DFT results

CaVO2 [R-3m, #166] | r²SCAN | density: 4.46 g/cm³ | energy above competing phases: 36 meV/atom | cohesive energy: 5.83 eV/atom
Ni8CoRh15O32 [P-1, #2] | HSE | density: 7.10 g/cm³ | energy above competing phases: 7 meV/atom